Simulation summary

* BeAl2SiN4 [I-42m]: DFT (LDA) (remark: doubtful) mh* (harmonic average over directions) 0.734 m₀
* BaSn3O4 [P-62c]: PBEsol+D3(BJ) mh* (harmonic average over directions) 0.798 m₀
* tetragonal Fe2Co [I4/mmm]: hybrid DFT (HSE06) theoretical band-gap energy 0.00 eV
* monoclinic CuHg2InTe4 [Cm], +3.6% biaxial strain in the (010) plane: MACE-MPA-0 (machine-learned potential) (remark: without LO-TO splitting) highest Γ-point phonon frequency 145 cm^-1